Compound & System & Functional & Remark & Lattice parameter fixed to that of the isolated monolayer [Å] & Change in the electrostatic potential discontinuity, top-side minus bottom-side vacuum [mV] & Switchable out-of-plane polarization P_2D (half the absolute change in dipole per area) [pC/m] & Theoretical shear strength for interlayer slip [MPa] & C11 (2D, monolayer) [N/m] & C12 (2D, monolayer) [N/m] \\
\hline
bilayer GaS (parallel, AbbA BccB → AbbA CaaC sliding) & under a vertical pressure of 2 GPa, sites lettered from the bottom, anions in capitals & optB86b-vdW & not checked against measurements & 3.592 & 56.1 & 0.248 & 620 & 86.4 & 20.1 \\